First-principles data

formula & case & functional & remark & result \\
\hline
[TaO(OH)$_3$(H$_2$O)$_2$](aq) + C$_6$H$_9$NO$_6$ ⇌ [Ta(C$_6$H$_6$NO$_6$)(OH)$_2$(H$_2$O)](aq) + 3 H$_2$O & ligand, in any protonation state: nitrilotriacetate & ωB97M-V/SMD//B3LYP-D4 with no outer waters & not checked against measurements, and ωB97M-V/SMD's mean absolute error on binding constants is 9.3 log units & base-10 logarithm of the equilibrium constant at 25 °C 16.9; standard-state reaction Gibbs free energy (25 °C) -96.3 kJ mol⁻¹ \\
bare Nb(110) & etch step CH3F(g) → CH3 (on 3 Nb) + F (on 3 Nb) (CH3F breaking its C-F bond), 1.23 nm² cell & r²SCAN+rVV10 & not checked against measurements & E$_a$ from the adsorbed state 0.39 eV; apparent activation barrier relative to the separated reactants -0.04 eV; reverse activation energy 3.82 eV; effective activation energy E$_a$,eff (largest uphill climb from any state to a later one) 0.39 eV \\